With MACE-MPA-0+D3(BJ) (machine-learned potential), we obtain for Zn₂CdMgO₄ in No. 6 a bulk modulus K of 116 GPa.
Calculations on CuYOTe in No. 156 with MACE-MPA-0 (machine-learned potential) yield a bulk modulus K of 61 GPa.
With GFN1-xTB (tight binding), we obtain for Al2InP2As in Cm a bulk modulus K of 66 GPa.
With PET-OMat-S (machine-learned potential), we obtain for Cd₅MgTe₅Se in No. 8 a bulk modulus K of 36 GPa.